At the PET-OMat-S (machine-learned potential) level, TlCdAsSe in R3m, no. 160 shows a lowest optical phonon at the zone centre (negative if imaginary) of 29.32 cm⁻¹.